First-principles data

formula; space group; system; functional; remark; result; lab value
TbS₂H; P2₁/m; -; HSE; 4f levels left out; calculated direct band gap 3.04 eV; -
SmCoO₃ (samarium cobalt oxide); Pnma; -; r²SCAN; 4f moments left out; net magnetic moment μ 0.00 μB per atom; -
HfRh₃B (hafnium rhodium boride); Pm3̄m; -; r²SCAN; -; ΔHf -0.82 eV/atom; -
Ti₄WN₄ (titanium tungsten nitride); I4/m; -; r²SCAN; -; K0 287 GPa; -
Hg₂AgBSe₄; I4̄; -; r²SCANh; -; "calculated direct band gap 0.62 eV; crystallographic density Dx 7.23 g/cm³; formation energy with respect to competing phases 41 meV per atom"; -
MgAg₂GeTe₄(001) slab; I4̄2m; -; r²SCAN; -; γ_surf 0.23 J/m^2; -
Al₂SeS; P3m1; -; r²SCAN; -; calculated Kane energy at the minimum direct band gap 1.04 eV; -
PrNdSb; I4/mmm; -; r²SCAN, for the best-conducting or the mean polarisation; above a zero of ε1 at 1.31 eV that is too damped to count; lowest plasmon resonance energy (max-conductivity or avg. polarization) 13.75 eV; -
Pr₂Dy₃Si₄ (praseodymium dysprosium silicide); P2₁/c; (001) face; r²SCAN; -; E_vac − EF 3.13 eV; -
Bi₂CuFeO₆ (bismuth copper iron oxide); R3; double counting: fixed, kelvin: 600; PBEsol+DMFT at 600 K with a fixed double counting, paramagnetic; -; "charge gap of the paramagnetic DMFT solution 0.0 eV; largest long-lived local moment of the paramagnet along a single axis from dynamical mean-field theory 3.34 μ_B; largest equal-time local moment ⟨m_z²⟩^(1/2) from dynamical mean-field theory (DMFT) 3.54 μ_B"; -
La₄As₂Br₃; P3̄m1; -; vdW-DF-cx; -; ΔHf -1.71 eV/atom; -
HoPtAs (holmium platinum arsenide); P6₃/mmc; -; r²SCAN; -; "electric field gradient Vzz at the As site -10.00 10²¹ V/m²; EFG asymmetry parameter η at As 0.00; ⁷⁵As nuclear quadrupole resonance (NQR) frequency 37.6 MHz; ⁷⁵As quadrupole coupling constant 75.2 MHz"; -
Bi₂Sr₅Te₂S₆; P3̄m1; -; HSE; -; calculated direct band gap 1.77 eV; -
La2N2S; C2/c; -; r²SCAN+rVV10; -; ΔHf -1.85 eV/atom; -
Ni₄InSb (nickel indium antimonide); P6̄m2; -; r²SCAN; -; net magnetic moment μ 0.00 μB per atom; -
Ba3Pd6Pb5; Immm; -; r²SCAN; -; net magnetic moment μ 0.00 μB per atom; -
Ir₅Sn₇ intermetallic; I4mm; -; r²SCAN, from the optical spectrum; -; plasma frequency ωp of the free electrons 2.67 eV; -
hexagonal La2O2S; P-3m1; (01-11) surface; r²SCAN; -; γ_surf 0.63 J/m^2; -
AgHg₂GaSe₄ (silver mercury gallium selenide); Cm; -; HSE; -; "HSE06 Fermi surface complexity factor for electrons 0.9; HSE06 electron effective mass along the lightest direction 0.08 mₑ; HSE06 conduction-band effective mass in the heavy-mass direction 0.15 mₑ; min[E_CB2(k) − E_CB1(k)] for k near the CBM (HSE06) 0.88 eV; assured HSE06 conduction-band complexity factor 0.9; assured electron density-of-states effective mass (HSE06) 0.10 mₑ"; -
Ti₃C₂ (titanium carbide); P3̄m1; (101̄2) face; r²SCAN; -; E_vac − EF 3.80 eV; -
Pt₁₃Ag₃ intermetallic; P6̄m2; -; r²SCAN; -; cell volume per atom 15.6 Å3/atom; -
Sr₂CuP₂O₈; C2/m; -; r²SCAN+U; -; "calculated Kane energy at the minimum direct band gap 0.15 eV; calculated energy of the absorption threshold above the fundamental gap 0.07 eV; double refraction for 589 nm light 0.168; real part of the complex refractive index at 589 nm 1.78"; -
V₃Si (vanadium silicide); P4₂/n; -; r²SCAN; -; calculated energy gap 0.00 eV; V3Si (Pm-3n): band gap = 0 eV (a metal, no gap)
ScO₃H₃; R3̄; -; HSE06, on the structure from r²SCAN; -; high-frequency dielectric constant (HSE06) 2.92; -